Computed values

| Formula | Case | Method | Remark | F 1s BE (vs. E_vac of the adsorbate-free surface, one-point calibration to experiment) [eV] |
|---|---|---|---|---|
| a-Al2O3 (7.2 F/nm²) | surface F atom (bonded to 2 Al; 0.2 Å above the adsorbate-free surface's top heavy atom) beside intact adsorbed SiF4, θ = 0.90 nm⁻² | r²SCAN ΔSCF on r²SCAN+rVV10 geometries | its lab check passed, but had no case like this; one small patch, and a learned potential made the glass; the surface is metastable, as it has a lower form; at best metastable, as a reacted form is lower; a bond of the surface opens | 692.98 |